Computed values

With BEEF-vdW, we obtain for NaBH4 [P42/nmc] a calculated least direct gap of 6.69 eV.